Calculated properties

methylated amorphous SiO2 as a model for SiOCH, with 2.8 Si–CH3 nm⁻² and 1.4 OH nm⁻², H2 adsorbed on a full inhibitor layer of (dimethylamino)trimethylsilane (bound by SiMe3(NMe2) + H* → SiC3H9* + C2H7N; 0.7 per nm²), surface cell area 1.45 nm² by transition-state theory on rev-vdW-DF2//r2SCAN+rVV10 (remark: r2SCAN+rVV10 missed its lab check on layers' densities and losses; one patch of a glass that a learned potential made; the slab may have a lower form) => 150 °C rate constant for desorption as the intact molecule, as log10(k/s⁻¹) 11.9, 250 °C rate constant for desorption as the intact molecule, as log10(k/s⁻¹) 11.8, 350 °C rate constant for desorption as the intact molecule, as log10(k/s⁻¹) 11.7, 450 °C rate constant for desorption as the intact molecule, as log10(k/s⁻¹) 11.6
aqueous C2H4O7P2⁴⁻, singlet, protonated at alcohol O; ligand, in any protonation state: 1-hydroxyethane-1,1-diphosphonate by ωB97M-V/SMD//B3LYP-D4 with no outer waters => IAO-derived charge q on the most negatively charged ligating atom -1.23 e, highest IAO charge on any H atom 0.375 e
a-In-Zn-O (cation ratio In:Zn = 1:1), O atom (bonded to 1 In and 2 Zn at 1.89 to 2.07 Å), quenched, defect-free, sample ID 2 by r2SCAN with semicore states (remark: such values missed their lab check; a learned potential made the glass) => oxygen-17 quadrupolar coupling C_Q 4.74 MHz
gaseous SnOBr2, name: dibromooxotin by r2SCAN-D4//ωB97X-D3(BJ) (remark: not checked against measurements) => first vertical ionization energy 9.92 eV, adiabatic ionization energy (AIE) 9.49 eV, vertical electron affinity (VEA) 1.77 eV, electron affinity E(optimized neutral) − E(optimized anion) 3.11 eV, vertical photodetachment energy of the anion 3.89 eV